r²SCAN+rVV10 predicts that hexagonal disodium diselenide in #194 has a net moment of 0.00 μB per atom.
r2SCAN meta-GGA predicts that tetragonal Y4Ge2Sb in #122 has a net moment of 0.14 μB per atom.
r2SCAN meta-GGA gives tetragonal Y2HgGe2 in #127 a net moment of 0.00 μB per atom.
r2SCAN meta-GGA gives tetragonal CaPtSi in #109 a net moment of 0.00 μB per atom.
r2SCAN meta-GGA predicts that tetragonal RbLiS in #129 has a net moment of 0.00 μB per atom.
DFT (PBE) predicts that C15 LaRh2 in Fd-3m has a net moment of 0.00 μB per atom.
r²SCAN+rVV10 predicts that rhombohedral Sc3Be3SiAs in #160 has a net moment of 0.00 μB per atom.
r2SCAN meta-GGA predicts that orthorhombic MgHg2Cd3Zn2 in #38 has a net moment of 0.00 μB per atom.
DFT (PBEsol) gives hexagonal Sr2Tl3Pb3 in #187 a net moment of 0.00 μB per atom.
r2SCAN meta-GGA gives AcAgPb in P63mc a net moment of 0.00 μB per atom.
r2SCAN meta-GGA predicts that cubic Ca2MnH6 in #225 has a net moment of 0.00 μB per atom.
r²SCAN+rVV10 gives cubic LuCr2Ga in #225 a net moment of 0.00 μB per atom.
r2SCAN meta-GGA predicts that trigonal YGe2OBr3 in #164 has a net moment of 0.00 μB per atom.
r²SCAN+D4 predicts that monoclinic TaIBr2F6 in #5 has a net moment of 0.00 μB per atom.
r²SCAN+rVV10 gives Rb2I3Br in Cmcm a net moment of 0.00 μB per atom.
r2SCAN meta-GGA predicts that SrVO2(PO4) in C2 has a net moment of 0.00 μB per atom.
r2SCAN meta-GGA gives monoclinic CsAs2F7 in #5 a net moment of 0.00 μB per atom.
r²SCAN+rVV10 gives rhombohedral LiCuThI6 in #146 a net moment of 0.00 μB per atom.
r2SCAN meta-GGA gives rhombohedral BaCaS2 in #166 a net moment of 0.00 μB per atom.
r2SCAN meta-GGA predicts that tetragonal SrGa3Ge in #107 has a net moment of 0.00 μB per atom.
r2SCAN meta-GGA gives triclinic cesium tetratellurite in #1 a net moment of 0.00 μB per atom.
r²SCAN+rVV10 predicts that tetragonal NaBiTe2 in #141 has a net moment of 0.00 μB per atom.
r2SCAN meta-GGA gives orthorhombic ZrFeCo in #74 a net moment of 0.93 μB per atom.
DFT (PBEsol) predicts that NbO2(ClO2) in P21 has a net moment of 0.00 μB per atom.